DFT (r2SCAN) gives CMo2(10-10) (P-31m) (4.5 Å film) an average nearest-neighbor distance of 2.060 angstrom, a film thickness (nucleus to nucleus) of 3.028 angstrom and a minimum atomic pair distance r_min of 2.026 angstrom.
DFT-PBEsol gives AgInSrZn2(100) (Imm2) (6.5 Å film) an electron work function of 3.51 eV.
DFT-PBEsol predicts that Au4Cu (I4/mmm) has a frequency of the lowest Γ-point optical mode (negative values denote imaginary frequencies) of 49.13 cm-1.
r²SCAN+D3(BJ) predicts that InSb2Se2Te2 (P2/m) (remark: doubtful: it includes the strain energy of another functional's geometry) has an E_f of -0.24 eV atom⁻¹.
DFT (r2SCAN) predicts that AgAu2(100) (Pnma) (8.7 Å film) has a γ_surf of 1.11 J m-2.
DFT (r2SCAN) gives the Zr_Ta defect in TaW3 (P4/mmm) (1 in 8) a density of states within about 0.4 eV of the Fermi energy of 0.407 states/eV per atom.
DFT-PBEsol predicts that Fe3Mn3Sn2 (Pm) has a mean separation ⟨d⟩ between manganese and its 12 closest neighbors of 2.638 angstrom and a mean separation ⟨d⟩ between iron and its 12 closest neighbors of 2.638 angstrom.
DFT-PBEsol gives the neutral V_Sc defect in Bi3S6Sc (P21/m) (40-atom cell, from the pure elements) an E_form of 6.97 eV.